When monoclinic Hf3Zr5C2N6 (Pm, #6) is calculated with revTPSS, the density of states within about 0.4 eV of the Fermi level is 0.278 states/eV per atom.
We ran DFT (r2SCAN) on a neutral missing Ti atom (v_{Ti}) in rhombohedral HfZr2TiN4 (R3m, #160) (32-atom cell) and found that its density of states within about 0.4 eV of the Fermi level is 0.284 states/eV per atom.
We ran rev-vdW-DF2 on substitutional Hf (Hf_{W}) in wolfram (1 in 32) and found that its density of states within about 0.4 eV of the Fermi level is 0.437 states/eV per atom.
When a Cl substitutional on P (Cl_{P}) in ThCr2Si2-type LaCo2P2 (25% Cl) is calculated with SCAN, the density of states within about 0.4 eV of the Fermi level is 0.678 states/eV per atom.
When trigonal Ta2Nb2CN3 (P3m1, #156) is calculated with DFT-PBEsol, the density of states within about 0.4 eV of the Fermi level is 0.328 states/eV per atom.
We ran DFT-PBEsol on a two-dimensional crystal of HfPtSeSTe2 (remark: doubtful) and found that its density of states within about 0.4 eV of the Fermi level is 0.252 states/eV per atom.
We ran DFT-PBEsol on trigonal NbWMo (P3m1, #156) and found that its density of states within about 0.4 eV of the Fermi level is 0.497 states/eV per atom.
When a Ga substitutional on Ge (Ga_{Ge}) in tetragonal WMoGeSi3 (P4mm, #99) (1 in 4) is calculated with DFT-PBE, the density of states within about 0.4 eV of the Fermi level is 0.197 states/eV per atom.
When tetragonal ZnCdSi2Bi4 (I-4, #82) is calculated with PBE+D3(BJ), the density of states within about 0.4 eV of the Fermi level is 0.116 states/eV per atom.
We ran DFT-PBEsol on rhombohedral AuCuSn2 (R3, #146) and found that its density of states within about 0.4 eV of the Fermi level is 0.346 states/eV per atom.
We ran DFT-PBE on tetragonal MgVPBr (P4/mmm, #123) (remark: doubtful) and found that its density of states within about 0.4 eV of the Fermi level is 0.641 states/eV per atom.
We ran r²SCAN+D3(BJ) on a La substitutional on Sr (La_{Sr}) in orthorhombic Sr2ZnBi2 (Ibam, #72) (25% La) (remark: doubtful) and found that its density of states within about 0.4 eV of the Fermi level is 0.265 states/eV per atom.